monoclinic AlY$_2$Sc$_3$N$_6$ in Cm by PBEsol → mean atomic volume 11.9 Å³ per atom
Sr2TiRuO6 in P4/mbm by TPSS (remark: doubtful: it includes the strain energy of another functional's geometry) → formation enthalpy -2.54 eV/atom
MnFe2Pd4Pt5 in Pmm2 by revPBE → density of states within about 0.4 eV of the Fermi energy 0.861 states/eV per atom, spin polarisation near the Fermi level -20.50 %, largest single-site spin moment (m$_{max}$) 3.775 Bohr magnetons
trigonal Al$_2$GaSb$_3$ in P3m1 by WC → mean atomic volume 28.9 Å³ per atom